{"formula": "CO2 adsorbed on Mo(110) precovered with 10.7 CO per nm²", "case": "1.12 nm² cell", "xc": "optB88-vdW//rev-vdW-DF2", "remark": "the same calculation in rev-vdW-DF2 missed its lab check on clean surfaces; it binds differently on the clean surface", "E_ads − E_ads(clean surface), positive if weaker [eV]": 1.35}